First-principles data

* Bi3 Fe1 O7 (10-2) (#4): r2SCAN+U surface energy 0.5 J m⁻²
* Hf1 Ni2 Si3 (110) (#139), no spin: r2SCAN workfunction 4.4 eV
* Pb2YSbO6 (C2/c), (111) surface: r2SCAN surface energy 0.8 J m⁻²
* Ba2 Cl1 Sb1 (#166): HSEsol calculated E_gap 1.4 eV